First-principles data

When the (10-10) surface of β-Sn3N4 (P63/m) (7.6 Å film) is calculated with PBE+D3, the work function is 5.69 eV.
We ran r²SCAN on a (110)-cut slab of Ac (about 10 Å thick, with Y for the outermost Ac) and found that its work function is 3.14 eV.
We ran DFT-LDA on a nanosheet of BiClNb (P3m1, trigonal) (4 layers) and found that its work function is 4.09 eV.
When the (100) HfNi2Si2 surface (I4/mmm, tetragonal) (7.4 Å film) is calculated with GGA-PBE, the work function is 4.67 eV.
When the (11-20) Al2Co2Ga surface (P3m1, trigonal) (8.0 Å film) is calculated with GGA-PBEsol, the work function is 4.73 eV.
We ran GGA-PBEsol on the (11-20) surface of CSi3 (P3m1) (6.8 Å film) and found that its work function is 4.69 eV.
We ran AM05 on the (11-20) CGeSiSn surface (P3m1, trigonal) (5.6 Å film) and found that its work function is 4.80 eV.
When a (001)-cut slab of FeSb2 (about 8 Å thick, with Cr for the outermost Fe) is calculated with GGA-PBE, the work function is 4.06 eV.
We ran DFT-LDA on a (001)-cut slab of MoPt2 (about 12 Å thick) and found that its work function is 5.74 eV.
We ran r²SCAN on the (10-10) surface of LaPtIn (P-62m) (13.2 Å film) and found that its work function is 2.87 eV.
When the (0001) surface of C40 TaSi2 (P6422) (10.9 Å film) is calculated with GGA-PBEsol, the work function is 4.25 eV. Experiment gives TaSi2 (P6222) a work function of 4.71 eV (298 K).
We ran WC on the (010) AuCuSb surface (Pmm2, orthorhombic) (14.7 Å film) and found that its work function is 4.64 eV.
We ran GGA-PBE on a (100)-cut slab of NiSi2Ti (about 8 Å thick (on the ordered crystal's own axes), with Hf for the outermost Ti) and found that its work function is 4.07 eV.
When the (100) Ge2NiPt surface (Pmn2_1, orthorhombic) (5.4 Å film) is calculated with rev-vdW-DF2, the work function is 4.78 eV.
When the (11-20) CaIn2 surface (P6_3/mmc, hexagonal) (4.9 Å film) is calculated with GGA-PBEsol, the work function is 3.74 eV.
When the (100) Ir2Si2Y surface (I4/mmm, tetragonal) (6.0 Å film) is calculated with GGA-PBE, the work function is 4.42 eV.